compound; case; method; remark; result
octafluorocyclobutane adsorbed on β-Si3N4(0001) with 6.0 OH and 6.0 NH per nm²; coverage 0.67 per nm², intact; r²SCAN+rVV10; the surface is metastable, as it has a lower form; "nearest nonbonded approach of adsorbate F to surface H 2.22 Å; largest change in d(C–F) from the free to the adsorbed molecule 0.020 Å"
SF₆ on α-cristobalite SiO₂(101) with 2.4 trimethylsiloxy and 2.4 OH groups per nm²; coverage 0.61 per nm², intact; r²SCAN+rVV10; one of several forms of this termination; "nearest nonbonded approach of adsorbate F to surface H 2.59 Å; largest change in d(S–F) from the free to the adsorbed molecule 0.004 Å"
SF6 adsorbed on 4H-SiC(0001), with one H on each top Si atom; coverage 1.02 per nm², intact; r²SCAN+rVV10; -; "nearest nonbonded approach of adsorbate F to surface H 2.79 Å; largest change in d(S–F) from the free to the adsorbed molecule -0.001 Å"
CF₄/Si(111):CH₃, with each top-layer Si bonded to a single CH₃; coverage 0.87 per nm², intact; r²SCAN+rVV10; -; "nearest nonbonded approach of adsorbate F to surface H 2.74 Å; largest change in d(C–F) from the free to the adsorbed molecule -0.001 Å"
SF6 adsorbed on TiN(111), with a full layer of NH in the places of the next N; coverage 1.08 per nm², intact; r²SCAN+rVV10; "an idealized termination; at best metastable, as a reacted form is lower in r2SCAN+rVV10"; "nearest nonbonded approach of adsorbate F to surface H 2.46 Å; largest change in d(S–F) from the free to the adsorbed molecule 0.044 Å"